Calculated properties

vanadyl diphosphate ((VO)2P2O7) (Pbcn) by hybrid DFT (HSE06) → theoretical band gap E_g 3.6 eV
KLa2GdO4I2 (P4/mmm) by hybrid DFT (HSE06) → theoretical band gap E_g 3.6 eV
chalcopyrite As2BeSi (I-42d) by DD-r2SCANH with spin-orbit coupling → theoretical band gap E_g 1.7 eV
Al3AsS3 (C222_1) by hybrid DFT (HSE06) → theoretical band gap E_g 3.0 eV
double perovskite GeLa2MgO6 by DFT (r2SCAN) → theoretical band gap E_g 4.9 eV
Hf2N2Sb (Fddd) by hybrid DFT (HSE06) → theoretical band gap E_g 0.0 eV
HgCdZn2Te4 (I-4) by r2SCAN+rVV10 → theoretical band gap E_g 1.0 eV
Ga7Sn8Ti20 (C2/m) by DFT (r2SCAN) → theoretical band gap E_g 0.0 eV
erbium borate (ErBO3) (C2/c) by hybrid DFT (HSE06) (remark: 4f levels left out) → theoretical band gap E_g 7.4 eV
GeHfNa2O5 (P2_1/c) by r2SCAN+rVV10 → theoretical band gap E_g 4.0 eV
potassium bismuthate (KBiO3) (P-31c) by hybrid DFT (HSE06) → theoretical band gap E_g 2.7 eV; vs lab value: KBiO3 (phase not stated): band gap 2.04 eV
BCNa (P-6m2) by DFT (r2SCAN) → theoretical band gap E_g 0.7 eV
Al2BiIrPd2 (I4/mmm) by DFT (r2SCAN) → theoretical band gap E_g 0.0 eV
FeMgO12Si4Sr2 (I4) by hybrid DFT (HSE06) → theoretical band gap E_g 4.3 eV
Ge3Sc2Zr (Pnma) by DFT (r2SCAN) → theoretical band gap E_g 0.0 eV
Cu7Hf16N16Se12 (R3m) by DFT (r2SCAN) → theoretical band gap E_g 0.0 eV
RhSe8Ti4 (P-3m1) by DFT (r2SCAN) → theoretical band gap E_g 0.0 eV
Cu3Mn4NaO12 (Im-3) by DFT (r2SCAN) → theoretical band gap E_g 0.0 eV
ordered LiAgZnGe0.5Si0.5O4 (P-4) by hybrid DFT (HSE06) → theoretical band gap E_g 2.6 eV
Gd(OH)Se (P21/m) by hybrid DFT (HSE06) → theoretical band gap E_g 3.1 eV
silver(III) fluoride (AgF3) (P2_1/c) by hybrid DFT (HSE06) → theoretical band gap E_g 1.6 eV
Zr6In4C3H2 (R3m) by DFT (r2SCAN) → theoretical band gap E_g 0.0 eV
Cu2S2SeSi (Cc) by hybrid DFT (HSE06) → theoretical band gap E_g 2.2 eV
KNbO2 (R-3m) by hybrid DFT (HSE06) → theoretical band gap E_g 0.0 eV
Li3AlP2 (Cmce) by DD-r2SCANH → theoretical band gap E_g 2.6 eV; vs lab value: band gap 2.75 eV (orthorhombic, approximate value)
Ca4Ga6O14 (R3m) by hybrid DFT (HSE06) → theoretical band gap E_g 4.5 eV
ordered Ba0.5Sr0.5PdBN (P4/nmm) by DFT (r2SCAN) → theoretical band gap E_g 0.0 eV
Cu7Ni4Zn (P6_3) by hybrid DFT (HSE06) → theoretical band gap E_g 0.0 eV
MgFe5O9 (P-1) by hybrid DFT (HSE06) → theoretical band gap E_g 1.8 eV
RbNdO2 (R-3m) by hybrid DFT (HSE06) (remark: 4f levels left out) → theoretical band gap E_g 4.8 eV
NaBi3O3SICl (P21/m) by hybrid DFT (HSE06) → theoretical band gap E_g 1.6 eV
LiS2Sb (Pnma) by hybrid DFT (HSE06) → theoretical band gap E_g 2.3 eV